DFT results

Q: What does HSE06 hybrid DFT give for the (100) surface of Ga3Al2Sb5 [C2] (4.8 Å film)?
A: The calculated energy band gap is 0.2 eV.
In experiments on Al0.4Ga0.6Sb (alloy, F-43m), the band gap is 1.16 eV (300 K, cast ingot, p-type 8.6e17 to 2.8e18 cm-3, optical).